DFT results

Crystal & Symmetry & System & Method & Result \\
\hline
Ga$_3$InAs$_4$ at a strain of +1% & - & - & golden rule on k·p from HSE with spin-orbit coupling, exact exchange interpolated by composition & spontaneous radiative recombination coefficient B 1.10 10⁻¹⁰ cm³/s \\
Na2MnTeO6 & R3 & - & r2SCAN+U & crystal density 4.50 g/cm^3; ΔE vs. competing phases 8 meV/atom \\
HgSnF$_6$ & #148 & - & DFT (r2SCAN) & E$_{form}$ -2.30 eV atom⁻¹ \\
LiBaPtGe & #11 & (10$\bar{1}$) facet & DFT (PBE) & E$_{vac}$ − E$_F$ 2.26 eV \\